DFT results

rhombohedral V₂PtC (R3m, no. 160) / DFT (PBEsol) / bulk modulus B0 264 GPa
KNa3H2O2Cl2 (Pm) / DFT (PBEsol) / bulk modulus B0 23 GPa
monoclinic CsZnAs (C2/m, no. 12) / DFT (PBEsol) / bulk modulus B0 21 GPa
tetragonal KLiAgVTe₄ (I-4, no. 82) / DFT (PBEsol) / bulk modulus B0 21 GPa
monoclinic K₄InI₄Br (Cm, no. 8) / DFT (PBEsol) / bulk modulus B0 14 GPa
rhombohedral InGa₄NAs₄ (R3m, no. 160) / PET-MAD-S 1.6 (machine-learned potential) / bulk modulus B0 72 GPa
tetragonal ordered Zn₀.₅Hg₀.₅SnAs₂ (I-4, no. 82) / DFT (LDA) / bulk modulus B0 62 GPa
rhombohedral Mg₃GeN₃ (R-3, no. 148) / PET-MAD-S 1.6 (machine-learned potential) / bulk modulus B0 56 GPa